Calculated properties

[r2SCAN+rVV10] Ge(100)-(2×1), with one Cl on each dimer atom, etch step H(g) → H (on its neighbour Ge), with the surface's Ge-Ge parted (the first reaction of H• near the Ge-Ge back bond of (*Ge)2(*GeCl)GeCl), 1.28 nm² cell: zero-point correction to the adsorption energy before reaction = 0.03 eV, zero-point correction to the reaction energy (from the separated reactants to the product) = 0.18 eV
[r2SCAN+rVV10] Si(100)-(2×1) surface with every surface dimer terminated by one Br per atom, etch step Br2(g) → Br (near the surface, with no covalent bond to it) + Br (on its neighbour Si), with none of the surface's bonds parted, where Br isn't free, but shares its unpaired electron with Br, 2.9 Å away (the first reaction of Br2 near the Si-Si back bond of (*Si)2(*SiBr)SiBr), cell area 1.18 nm²: zero-point correction to the adsorption energy before reaction = 0.01 eV